Simulation summary

HfNb2C3(100) surface (C2/m, #12) (14.4 Å film) was studied in PBE, where its work function equals 3.55 eV.
Within revPBE, PtCoOSe(11-20) surface (R3m, #160) (4.7 Å film) is found to have a work function of 4.64 eV.